Computed values

| Crystal | Space group | System | Theory | Surface energy [J/m2] |
|---|---|---|---|---|
| (110)-oriented AlMn2Nb surface | Fm-3m, No. 225 | thickness t = 4.2 Å | PET-OMat-S (machine-learned potential) | 1.97 |